Calculated properties

C9H10P2 in P21, #4; r2SCAN+D3(BJ); V/N: 10.9 Å³/atom